r²SCAN with semicore states run on amorphous InGaZnO4 cooled from the melt at 3 K/ps, O atom (bonded to 1 Ga and 2 Zn at 1.88 to 2.02 Å), quenched, defect-free, sample ID 7 (remark: such values missed their lab check; a learned potential made the glass) finished: ¹⁷O quadrupole coupling constant (C_Q) = -4.30 MHz
HSE06 on r²SCAN geometries run on amorphous 2:1:1 indium-gallium-zinc oxide, O atom (bonded to 1 In, 1 Ga and 1 Zn; 3.63 Å from the defect) at an O vacancy (charge +2; the missing O was bonded to 1 In, 1 Ga and 1 Zn; nearest metals Ga at 2.1 Å, Zn at 2.1 Å, In at 2.3 Å, In at 3.7 Å and In at 3.8 Å) (remark: such values missed their lab check; a learned potential made the glass) finished: ¹⁷O quadrupole coupling constant (C_Q) = 4.23 MHz
HSE06 on r²SCAN geometries run on amorphous 1:1:2 indium-gallium-zinc oxide, O atom (bonded to 1 In, 1 Ga and 1 Zn; 3.56 Å from the defect) at an O vacancy holding one H (charge -1; as H on metal; the missing O was bonded to 2 Ga and 1 Zn; nearest metals In at 1.8 Å, Zn at 2.1 Å, Ga at 2.7 Å, In at 3.0 Å and Ga at 3.1 Å) (remark: such values missed their lab check; a learned potential made the glass; it may ionize in a larger cell; metals trap two of the electrons, and in HSE06 such forms are almost never as stable as charge +1) finished: ¹⁷O quadrupole coupling constant (C_Q) = 4.93 MHz
LAK on r²SCAN geometries run on non-crystalline In-Zn oxide of metal composition In:Zn = 2:1, O atom (bonded to 1 In and 3 Zn at 2.00 to 2.20 Å), quenched, defect-free, sample ID 2 (remark: such values missed their lab check; a learned potential made the glass) finished: ¹⁷O quadrupole coupling constant (C_Q) = -2.67 MHz
r²SCAN with semicore states run on amorphous 4:2:3 indium-gallium-zinc oxide, O atom (bonded to 1 In, 1 Ga and 1 Zn at 1.85 to 2.08 Å), quenched, defect-free, sample ID 2 (remark: such values missed their lab check; a learned potential made the glass) finished: ¹⁷O quadrupole coupling constant (C_Q) = 4.10 MHz
LAK on r²SCAN geometries run on amorphous 5:1:3 indium-gallium-zinc oxide, O atom (bonded to 2 In and 1 Ga; 3.41 Å from the defect) at interstitial H (charge +1; as a hydroxyl; nearest metals Zn at 2.2 Å, Ga at 2.4 Å, In at 2.5 Å, In at 2.8 Å and In at 2.9 Å) (remark: such values missed their lab check; a learned potential made the glass) finished: ¹⁷O quadrupole coupling constant (C_Q) = 4.31 MHz
r²SCAN with semicore states run on amorphous 1:2:1 indium-gallium-zinc oxide, O atom (bonded to 2 In and 2 Ga at 1.88 to 2.41 Å), quenched, defect-free, sample ID 2 (remark: such values missed their lab check; a learned potential made the glass) finished: ¹⁷O quadrupole coupling constant (C_Q) = 3.46 MHz
DFT-r2SCAN run on amorphous 5:1:6 indium-gallium-zinc oxide, O atom (bonded to 1 In and 3 Zn at 1.94 to 2.19 Å), quenched, defect-free, sample ID 2 (remark: such values missed their lab check; a learned potential made the glass) finished: ¹⁷O quadrupole coupling constant (C_Q) = -1.48 MHz, ηQ = 0.33
LAK on r²SCAN geometries run on amorphous 2:1:2 indium-gallium-zinc oxide, O atom (bonded to 3 In and 1 Zn; to 2 In and 2 Zn without the defect; 2.84 Å from the defect) at interstitial H (charge -1; as H on metal; nearest metals Zn at 1.7 Å, In at 1.8 Å, In at 2.4 Å, In at 3.1 Å and Zn at 3.6 Å) (remark: such values missed their lab check; a learned potential made the glass; usually not the lowest form at this charge) finished: ¹⁷O quadrupole coupling constant (C_Q) = 3.02 MHz
DFT-r2SCAN run on non-crystalline In-Ga oxide of metal composition In:Ga = 3:1, O atom (bonded to 1 In and 2 Ga; 2.50 Å from the defect) at interstitial H (charge +1; as a hydroxyl; nearest metals Ga at 2.4 Å, In at 2.5 Å, Ga at 2.5 Å, In at 2.5 Å and In at 2.6 Å) (remark: such values missed their lab check; a learned potential made the glass; the structure isn't a minimum in HSE06) finished: ¹⁷O quadrupole coupling constant (C_Q) = 5.14 MHz, ηQ = 0.29
LAK on r²SCAN geometries run on amorphous In-Ga-Zn oxide (In:Ga:Zn = 2:3:1), O atom (neighbours Ga at 1.81 Å (which has 4 O), Ga at 1.87 Å (3 O), In at 2.24 Å (5 O); 2.45 Å from the defect) at an O vacancy holding one H (charge +1; as H on metal; the missing O was bonded to 2 In and 1 Ga; nearest metals Ga at 1.7 Å, In at 2.1 Å, In at 3.3 Å, In at 3.5 Å and Ga at 3.6 Å) (remark: such values missed their lab check; a learned potential made the glass) finished: ¹⁷O quadrupole coupling constant (C_Q) = 5.29 MHz, ηQ = 0.33
LAK on r²SCAN geometries run on amorphous 4:1:1 indium-gallium-zinc oxide, O atom (neighbours Ga at 1.90 Å (which has 4 O), In at 2.23 Å (5 O), In at 2.26 Å (6 O), In at 2.28 Å (6 O); 3.59 Å from the defect) at an O vacancy holding one H (charge -1; as H on metal; the missing O was bonded to 1 In and 2 Ga; nearest metals Zn at 1.7 Å, In at 1.8 Å, In at 2.3 Å, In at 2.4 Å and Ga at 3.5 Å) (remark: such values missed their lab check; a learned potential made the glass; metals trap two of the electrons, and in HSE06 such forms are almost never as stable as charge +1) finished: ¹⁷O quadrupole coupling constant (C_Q) = 2.04 MHz, ηQ = 0.17
LAK on r²SCAN geometries run on amorphous 1:3:6 indium-gallium-zinc oxide, O atom (bonded to 2 In and 2 Zn; 3.00 Å from the defect) at an O vacancy (charge 0; the missing O was bonded to 4 Zn; nearest metals Zn at 1.6 Å, Zn at 1.7 Å, Zn at 1.8 Å, Zn at 1.9 Å and Zn at 2.7 Å) (remark: such values missed their lab check; a learned potential made the glass) finished: ¹⁷O quadrupole coupling constant (C_Q) = 2.35 MHz
DFT-r2SCAN run on non-crystalline In-Zn oxide of metal composition In:Zn = 1:5, O atom (bonded to 1 In and 3 Zn at 1.94 to 2.17 Å) (the lower in coupling of 2 such), quenched, defect-free, sample ID 1 (remark: such values missed their lab check; a learned potential made the glass) finished: ¹⁷O quadrupole coupling constant (C_Q) = -2.92 MHz, ηQ = 0.50
HSE06 on r²SCAN geometries run on amorphous 3:1:1 indium-gallium-zinc oxide, O atom (bonded to 3 In and 1 Zn at 1.99 to 2.35 Å), quenched, defect-free, sample ID 2 (remark: such values missed their lab check; a learned potential made the glass) finished: ¹⁷O quadrupole coupling constant (C_Q) = 3.70 MHz
DFT-r2SCAN run on non-crystalline In-Zn oxide of metal composition In:Zn = 5:1, O atom (bonded to 4 In; 2.62 Å from the defect) at interstitial H (charge +1; as a hydroxyl; nearest metals In at 2.4 Å, In at 2.5 Å, In at 2.6 Å, In at 2.8 Å and In at 3.3 Å) (remark: such values missed their lab check; a learned potential made the glass) finished: ¹⁷O quadrupole coupling constant (C_Q) = 1.63 MHz, ηQ = 0.72
DFT-r2SCAN run on non-crystalline In-Ga oxide of metal composition In:Ga = 1:5, O atom (bonded to 4 Ga; 3.84 Å from the defect) at interstitial H (charge +1; as a hydroxyl; nearest metals Ga at 2.4 Å, Ga at 2.5 Å, In at 2.7 Å, Ga at 2.8 Å and Ga at 3.0 Å) (remark: such values missed their lab check; a learned potential made the glass) finished: ¹⁷O quadrupole coupling constant (C_Q) = 3.11 MHz, ηQ = 0.83
DFT-r2SCAN run on amorphous Ga-Zn oxide (Ga:Zn = 5:1), O atom (bonded to 3 Ga; to 4 Ga without the defect; 2.32 Å from the defect) at an O vacancy (charge 0; the missing O was bonded to 2 Ga and 2 Zn; nearest metals Zn at 1.6 Å, Ga at 1.6 Å, Zn at 2.2 Å, Ga at 2.3 Å and Ga at 3.2 Å) (remark: such values missed their lab check; a learned potential made the glass) finished: ¹⁷O quadrupole coupling constant (C_Q) = 5.50 MHz, ηQ = 0.23
HSE06 on r²SCAN geometries run on amorphous 10:1:1 indium-gallium-zinc oxide, O atom (neighbours In at 2.05 Å (which has 5 O), In at 2.17 Å (5 O), In at 2.18 Å (6 O), In at 2.26 Å (6 O); 3.9 Å from the defect) at interstitial H (charge -1; as H on metal; nearest metals In at 1.8 Å, In at 1.9 Å, Ga at 3.1 Å, Ga at 3.3 Å and In at 3.3 Å) (remark: such values missed their lab check; a learned potential made the glass; usually not the lowest form at this charge; includes a lasting rearrangement of the glass; the sign means little, as η is near 1) finished: ¹⁷O quadrupole coupling constant (C_Q) = -2.02 MHz, ηQ = 0.71
HSE06 on r²SCAN geometries run on amorphous In-Ga oxide (In:Ga = 2:1), O atom (bonded to 3 In and 1 Ga; to 2 In and 1 Ga without the defect; 2.70 Å from the defect) at an O vacancy holding two H (charge +2; as one H on metal and a hydroxyl; the missing O was bonded to 3 In and 1 Ga; nearest metals In at 2.1 Å, Ga at 2.1 Å, In at 2.4 Å, In at 2.6 Å and In at 3.3 Å) (remark: such values missed their lab check; a learned potential made the glass) finished: ¹⁷O quadrupole coupling constant (C_Q) = 3.35 MHz
DFT-r2SCAN run on amorphous 2:2:1 indium-gallium-zinc oxide, O atom (bonded to 1 In and 2 Ga; 3.56 Å from the defect) at interstitial H (charge -1; as H on metal; nearest metals Ga at 1.6 Å, Ga at 2.4 Å, Zn at 2.5 Å, Zn at 3.0 Å and In at 3.5 Å) (remark: such values missed their lab check; a learned potential made the glass; usually not the lowest form at this charge; includes a lasting rearrangement of the glass) finished: ¹⁷O quadrupole coupling constant (C_Q) = 6.12 MHz, ηQ = 0.04
DFT-r2SCAN run on amorphous Ga-Zn oxide (Ga:Zn = 2:1), O atom (bonded to 1 Ga and 2 Zn at 1.81 to 1.94 Å), defect-free, quenched sample 2 (remark: such values missed their lab check; a learned potential made the glass) finished: ¹⁷O quadrupole coupling constant (C_Q) = -3.93 MHz, ηQ = 0.54
DFT-r2SCAN run on non-crystalline In-Zn oxide of metal composition In:Zn = 1:3, O atom (bonded to 1 In and 3 Zn; 3.22 Å from the defect) at an O vacancy (charge 0; the missing O was bonded to 3 In and 1 Zn; nearest metals In at 2.0 Å, In at 2.0 Å, In at 2.7 Å, Zn at 2.7 Å and Zn at 2.9 Å) (remark: such values missed their lab check; a learned potential made the glass; it may ionize in a larger cell) finished: ¹⁷O quadrupole coupling constant (C_Q) = 4.36 MHz, ηQ = 0.72
DFT-r2SCAN run on non-crystalline In-Zn oxide of metal composition In:Zn = 1:1, O atom (bonded to 1 In and 3 Zn; 2.85 Å from the defect) at an O vacancy holding one H (charge +1; as H on metal; the missing O was bonded to 1 In and 3 Zn; nearest metals Zn at 1.9 Å, Zn at 2.0 Å, Zn at 2.2 Å, In at 2.4 Å and Zn at 3.0 Å) (remark: such values missed their lab check; a learned potential made the glass; the sign means little, as η is near 1) finished: ¹⁷O quadrupole coupling constant (C_Q) = 1.98 MHz, ηQ = 0.90
HSE06 on r²SCAN geometries run on amorphous In-Ga-Zn oxide (In:Ga:Zn = 3:1:2), O atom (bonded to 1 In, 1 Ga and 1 Zn at 1.84 to 2.10 Å), defect-free, quenched sample 4 (remark: such values missed their lab check; a learned potential made the glass) finished: ¹⁷O quadrupole coupling constant (C_Q) = 6.10 MHz
DFT-r2SCAN run on amorphous 1:1:4 indium-gallium-zinc oxide, O atom (bonded to 2 In and 2 Zn; to 2 In and 1 Zn without the defect; 2.41 Å from the defect) at interstitial H (charge -1; as a hydroxyl; nearest metals Zn at 2.5 Å, In at 2.5 Å, Zn at 2.6 Å, Zn at 2.6 Å and In at 2.7 Å) (remark: such values missed their lab check; a learned potential made the glass; it may ionize in a larger cell; metals trap two of the electrons, and in HSE06 such forms are almost never as stable as charge +1; includes a lasting rearrangement of the glass; the sign means little, as η is near 1) finished: ¹⁷O quadrupole coupling constant (C_Q) = 1.72 MHz, ηQ = 0.99
DFT-r2SCAN run on amorphous Ga2O3, O atom (bonded to 4 Ga; 2.96 Å from the defect) at an O vacancy holding one H (charge -1; as H on metal; the missing O was bonded to 3 Ga; nearest metals Ga at 1.6 Å, Ga at 1.6 Å, Ga at 2.1 Å, Ga at 3.3 Å and Ga at 3.4 Å) (remark: such values missed their lab check; a learned potential made the glass; metals trap two of the electrons, and in HSE06 such forms are almost never as stable as charge +1) finished: ¹⁷O quadrupole coupling constant (C_Q) = 1.28 MHz, ηQ = 0.84
LAK on r²SCAN geometries run on a-In2O3, O atom (bonded to 4 In; 3.54 Å from the defect) at interstitial H (charge +1; as a hydroxyl; nearest metals In at 2.4 Å, In at 2.4 Å, In at 2.8 Å, In at 2.9 Å and In at 3.3 Å) (remark: such values missed their lab check; a learned potential made the glass) finished: ¹⁷O quadrupole coupling constant (C_Q) = -1.99 MHz